DFT results

compound  symmetry  method  result
BiGdRh  Pnma  DFT-PBE  largest atomic moment 6.93 μB; magnetisation 0.00 T; size of the spin polarisation at Fermi level 0.0 %; lead of parallel spins over the best other order -5 meV per magnetic atom
CCl4Ti4  P2/m  r²SCAN+D4  formation energy -1.5 eV per atom
Fe2WGe  Fm-3m  DFT-PBE  largest atomic moment 1.04 μB; magnetisation 0.43 T; size of the spin polarisation at Fermi level 84 %; lead of parallel spins over the best other order 15 meV per magnetic atom
MnN3Sr3  P63/m  DFT (r2SCAN)  formation energy -0.9 eV per atom
CrTiSe2  P-3m1  DFT (r2SCAN)  density 5.83 g/cm³; cohesive energy 4.26 eV/atom
PtRh2Sn3Zr3  P-62m  DFT (r2SCAN)  density 9.79 g/cm³; energy above competing phases 140 meV/atom; cohesive energy 5.63 eV/atom; states at Fermi level 0.73 per eV per atom
BeCu4Ti  R3m  DFT (r2SCAN)  bulk modulus 159 GPa
Fe3KO7Si  P3  DFT (r2SCAN)  volume 12 Å³ per atom